crystal & symmetry & method & result \\
\hline
PdLiNaO2 & Imm2 & DFT (r2SCAN) & electron density-of-states effective mass 2.3 mₑ; Nc at room temperature 8.6e+19 per cm³; energy difference between the first and second conduction bands 2.82 eV; hole effective mass 2.3 mₑ; hole DOS mass mdh 2.7 mₑ; VB effective density of states at room temperature 1.1e+20 per cm³ \\
silica & Ia-3d & DFT (r2SCAN) & electron density-of-states effective mass 0.55 mₑ; Nc at room temperature 1e+19 per cm³; energy difference between the first and second conduction bands 2.56 eV; hole effective mass 7.7 mₑ; hole DOS mass mdh 22 mₑ; VB effective density of states at room temperature 2.5e+21 per cm³ \\
C7H6N4O2 & P2_1/c & r2SCAN+rVV10 & electron density-of-states effective mass 2.1 mₑ; Nc at room temperature 7.6e+19 per cm³; energy difference between the first and second conduction bands 0.00 eV; hole effective mass 3.4 mₑ; hole DOS mass mdh 3.2 mₑ; VB effective density of states at room temperature 1.4e+20 per cm³ \\
indium(III) selenide & Imm2 & r2SCAN+rVV10 & electron density-of-states effective mass 0.14 mₑ; Nc at room temperature 1.3e+18 per cm³; energy difference between the first and second conduction bands 2.13 eV; hole effective mass 0.90 mₑ; hole DOS mass mdh 1.7 mₑ; VB effective density of states at room temperature 5.6e+19 per cm³ \\
C24H26N6O4 & P-1 & r2SCAN+rVV10 & electron density-of-states effective mass 7.8 mₑ; Nc at room temperature 5.5e+20 per cm³; energy difference between the first and second conduction bands 0.00 eV; hole effective mass 12 mₑ; hole DOS mass mdh 11 mₑ; VB effective density of states at room temperature 9.5e+20 per cm³ \\
Lu5KS8 & C2/m & r2SCAN+rVV10 & electron density-of-states effective mass 0.75 mₑ; Nc at room temperature 1.6e+19 per cm³; energy difference between the first and second conduction bands 0.52 eV; hole effective mass 0.99 mₑ; hole DOS mass mdh 1.4 mₑ; VB effective density of states at room temperature 4e+19 per cm³ \\
NpNa5S5 & C2/m & DFT (r2SCAN) & electron density-of-states effective mass 4.9 mₑ; Nc at room temperature 2.7e+20 per cm³; separation between the lowest conduction band and the next one of the same spin 0.04 eV; hole effective mass 4.6 mₑ; hole DOS mass mdh 6.4 mₑ; VB effective density of states at room temperature 4.1e+20 per cm³ \\
NpPa3Na4N8 & R-3m & DFT (r2SCAN) & electron density-of-states effective mass 6.3 mₑ; Nc at room temperature 4e+20 per cm³; separation between the lowest conduction band and the next one of the same spin 0.03 eV; energy separation to the opposite-spin conduction band minimum 0.48 eV; hole effective mass 4.7 mₑ; hole DOS mass mdh 2.6 mₑ \\
Sr2Fe2O5 & Fmmm & r2SCAN+U & electron density-of-states effective mass 1.9 mₑ; Nc at room temperature 6.5e+19 per cm³; separation between the lowest conduction band and the next one of the same spin 0.01 eV; hole effective mass 0.74 mₑ; hole DOS mass mdh 2.6 mₑ; VB effective density of states at room temperature 1.1e+20 per cm³ \\
C6H14F4HfN2O2 & C2/c & r2SCAN+rVV10 & electron density-of-states effective mass 20 mₑ; Nc at room temperature 2.2e+21 per cm³; energy difference between the first and second conduction bands 0.00 eV; hole effective mass 14 mₑ; hole DOS mass mdh 12 mₑ; VB effective density of states at room temperature 1e+21 per cm³ \\
Mg3CaGeN4 & I4_1/a & DFT (r2SCAN) & electron density-of-states effective mass 0.28 mₑ; Nc at room temperature 3.7e+18 per cm³; energy difference between the first and second conduction bands 0.89 eV; hole effective mass 5.0 mₑ; hole DOS mass mdh 10 mₑ; VB effective density of states at room temperature 8.1e+20 per cm³ \\
Rb2LiYBr6 elpasolite & Fm-3m & r2SCAN+rVV10 & electron density-of-states effective mass 4.0 mₑ; Nc at room temperature 2e+20 per cm³; energy difference between the first and second conduction bands 0.00 eV; hole effective mass 1.5 mₑ; hole DOS mass mdh 6.3 mₑ; VB effective density of states at room temperature 3.9e+20 per cm³ \\
La2HTe2F & P-6m2 & DFT (r2SCAN) & electron density-of-states effective mass 0.40 mₑ; Nc at room temperature 6.3e+18 per cm³; energy difference between the first and second conduction bands 0.95 eV; hole effective mass 1.1 mₑ; hole DOS mass mdh 1.7 mₑ; VB effective density of states at room temperature 5.8e+19 per cm³ \\
Li3GaB2O6 & P-1 & DFT (r2SCAN) & electron density-of-states effective mass 0.64 mₑ; Nc at room temperature 1.3e+19 per cm³; energy difference between the first and second conduction bands 1.73 eV; hole effective mass 8.7 mₑ; hole DOS mass mdh 9.4 mₑ; VB effective density of states at room temperature 7.2e+20 per cm³ \\
C4H18B2P2 & P2_1/c & r2SCAN+rVV10 & electron density-of-states effective mass 2.4 mₑ; Nc at room temperature 9.5e+19 per cm³; energy difference between the first and second conduction bands 0.00 eV; hole effective mass 5.3 mₑ; hole DOS mass mdh 9.9 mₑ; VB effective density of states at room temperature 7.8e+20 per cm³ \\
CsRb2ScCl6 & P21/c & r2SCAN+rVV10 & electron density-of-states effective mass 5.4 mₑ; Nc at room temperature 3.2e+20 per cm³; energy difference between the first and second conduction bands 0.00 eV; hole effective mass 8.9 mₑ; hole DOS mass mdh 12 mₑ; VB effective density of states at room temperature 1.1e+21 per cm³ \\